DFT results

crystal & symmetry & system & theory & quadrupole coupling eQVzz/h of ⁶⁹Ga [MHz] & net spin on the atom (in its Voronoi cell) [electrons] \\
\hline
wurtzite GaN & P63mc & interstitial Mo, charge +1, spin 1/2, about C3v symmetry, nucleus: Ga with 4 N at 1.92 to 1.95 Å, 4.13 Å from the atom with the most spin, mean of 3 alike & r2SCAN on HSE06 geometries & 4.77 & 0.001 \\
β-gallium oxide & - & Os(Ga), charge +1, spin 1, on the Ga site with 6 O at a mean 2.00 Å, about Cs symmetry, nucleus: Ga with 4 O at 1.82 to 1.90 Å, 3.36 Å from the atom with the most spin & r2SCAN on HSE06 geometries & 21.1 & 0.007 \\